Computed values

Q: What does HSE06 + SOC give for In0.25Ga0.75N/GaN on GaN(10−10)?
A: The barrier height for electrons going from In0.25Ga0.75N to GaN is 0.589 eV, the calculated E_g(In0.25Ga0.75N) is 2.429 eV and the calculated E_g(GaN) is 3.222 eV.